{"compound": "chalcopyrite ZnGeSb2", "space_group": "I-42d", "system": "interstitial Al", "method": "a hydrogen-like model (on r2SCAN's band mass)", "remark": "a hydrogen-like estimate", "donor ionization energy [eV]": 0.00, "distance of the deepest charge transition level from the closer band edge [eV]": 0.00}
{"compound": "Ag3SbS4", "space_group": "Pmn2_1", "system": "Cu_i center", "method": "a hydrogen-like model (on r2SCAN's band mass)", "remark": "a hydrogen-like estimate", "donor ionization energy [eV]": 0.02, "distance of the deepest charge transition level from the closer band edge [eV]": 0.02}
{"compound": "aluminium tantalate (AlTaO4)", "space_group": "Pbcn", "system": "Ni_i center", "method": "r2SCAN, against HSE06's band edges", "donor ionization energy [eV]": 1.00, "distance of the deepest charge transition level from the closer band edge [eV]": 1.38}
{"compound": "ordered In0.5Al0.5P", "space_group": "P-4m2", "system": "Si_P center", "method": "r2SCAN, against HSE06's band edges", "donor ionization energy [eV]": 2.20, "distance of the deepest charge transition level from the closer band edge [eV]": 0.72, "EA − EV of the dopant [eV]": 0.72}
{"compound": "ν-dysprosium orthoborate", "system": "Be_i center", "method": "r2SCAN, against HSE06's band edges", "remark": "4f levels left out", "donor ionization energy [eV]": 2.37, "defect acceptor level above the valence band edge [eV]": 5.76, "distance of the deepest charge transition level from the closer band edge [eV]": 2.37}
{"compound": "Ag3Sn2Ge3P6", "space_group": "I-43m", "system": "H_i center", "method": "r2SCAN, against HSE06's band edges", "donor ionization energy [eV]": 0.07, "distance of the deepest charge transition level from the closer band edge [eV]": 0.07, "defect acceptor level above the valence band edge [eV]": 0.43, "H⁺ interstitial formation energy at the valence band edge [eV]": 1.39}
{"compound": "zinc-blende magnesium sulphide", "system": "As_S center", "method": "r2SCAN, against HSE06's band edges", "donor ionization energy [eV]": 3.34, "defect acceptor level above the valence band edge [eV]": 2.28, "distance of the deepest charge transition level from the closer band edge [eV]": 2.25, "defect luminescence band maximum [eV]": 1.70, "classical energy barrier to non-radiative capture at the defect [eV]": 1.26}
{"compound": "γ-dicalcium germanate", "system": "Zn_i center", "method": "r2SCAN, against HSE06's band edges", "donor ionization energy [eV]": 1.48, "distance of the deepest charge transition level from the closer band edge [eV]": 1.48}